Calculated properties

r2SCAN predicts that monoclinic BiZnVO5 (No. 14) has a net magnetic moment of 0.00 μB per atom.
r²SCAN+rVV10 gives tetragonal MgSnAs2 (No. 115) a net magnetic moment of 0.00 μB per atom.